Computed values

α-cristobalite SiO2(101) with 4.9 single silanols per nm², band of the Si-O stretch of OH bonded to Si (mixed with the motion of the slab's own bonds; 2 modes per cell) at the reacting site before the step O-HfBr3* + H → O-HfBr2* + HBr (earlier: HfBr4 binds at O-H and loses Br as HBr), 1.6 nm² cell | rev-vdW-DF2 (remark: such values missed their lab check in r2SCAN+rVV10) | intensity-weighted band center in the harmonic approximation 925 1/cm